DFT results

At the GGA-PBE level, LaReSbBi (I4/mmm) shows a volume of 26.5 Å³ per atom.
According to GGA-PBEsol, the lanthanum manganese titanium oxide La2MnTiO6 (Fm-3m) (remark: doubtful) has a largest spin moment on one atom of 1.161 μB.
According to PET-MAD-S 1.6 (machine-learned potential), intermetallic PtHgIn (R3m) (remark: doubtful) has a volume of 22.3 Å³ per atom.
According to r²SCAN, LiMg (P4/mmm) has a density of states within about 0.2 eV of the Fermi level of 0.385 states/eV per atom, a mean Fermi velocity of 9.834 10⁵ m/s, a shear modulus (Hill average) of 17.72 GPa, a Young's modulus (Hill average) of 43.39 GPa, an elastic constant C44 of 31.07 GPa and a Poisson's ratio (Hill average) of 0.225.
According to LDA, the tin carbide SnC7 (Cm) has a formation energy of 0.76 eV per atom.
At the PBE+D3(BJ) level, P-AuBr (-1.6% biaxial strain in the (001) plane) (remark: without LO-TO splitting) shows a highest zone-center phonon frequency of 239 cm⁻¹.
According to r²SCAN, the silver zinc manganese oxide Ag2ZnMn3O8 (R-3m) has a largest spin moment on one atom of 3.080 μB.
At the PW91 level, Sn3Ge6Si (R3m) (remark: doubtful: it includes the strain energy of another functional's geometry) shows a formation energy of 0.07 eV per atom.
At the LDA level, As3Ga3N4Sb2 (P3m1) (at 2 GPa) shows a density of states within about 0.4 eV of the Fermi level of 0.330 states/eV per atom.
At the revPBE+D3(BJ) level, Cd2SeTe (R3m) (-1% biaxial strain in the (0001) plane) shows an energy relative to the unstrained cell of 1.372 meV/atom and a mean in-plane stress, positive in tension of -0.716 GPa.
At the HSE06@PBE level, WMo3Te8 (P-6m2) (+3% uniaxial strain along [0001], other dimensions held) shows a calculated band gap of 1.15 eV.
According to GGA-PBE, Ge2STe (Pm) (+0.8% biaxial strain in the (100) plane) has a lattice constant a of 4.356 Å, a lattice constant b of 4.036 Å, a lattice constant c of 6.068 Å, a density of 4.779 g/cm³, a mean distance to the nearest neighbour of 2.562 Å and a shortest distance from Te to its first shell of neighbours of 2.844 Å.
According to r²SCAN+D3(BJ), the tin magnesium oxide Sn5MgO6 (P4mm) (-0.8% biaxial strain in the (001) plane) has a mean electron effective mass of 0.37 electron masses.
At the HSE06@PBE level, wurtzite MgTe (+1.6% biaxial strain in the (11-20) plane) shows a calculated smallest direct gap of 2.953 eV. Experiment gives unstrained MgTe (β, wurtzite, P63mc) a band gap of 3.49 eV (direct).
At the GGA-PBE level, chalcopyrite CuAlS2 (I-42d) (+2% uniaxial strain along [100], other dimensions held) shows a hole mass (harmonic mean over directions) of 0.736 m_e, an energy relative to the unstrained cell of 2.322 meV/atom and a uniaxial stress, positive in tension of 2.109 GPa. Experimentally, unstrained CuAlS2 (I-42d) has a hole mass of 1.1 m_e (single crystal, heavy holes, topmost valence band V1, from exciton translation mass 1.0-1.3, exciton reflectivity analysis).
At the SCAN level, SnSi3O8 (Cmmm) (+2.4% uniaxial strain along [100]) shows a volume of 8.9 Å³ per atom.